formula	case	method	remark	q for E_VBM ≤ E_F ≤ E_CBM in a-Si3N4 [e]
N dangling bond (backed by two Si) near the interface of SiO2 on Si3N4 (model 2)	at a depth of 2.7 Å in amorphous Si3N4 from interface 2	TASK	one site in one model; shallow levels aren't counted; the defect moves or rebonds away from this site; probably a metastable form	-1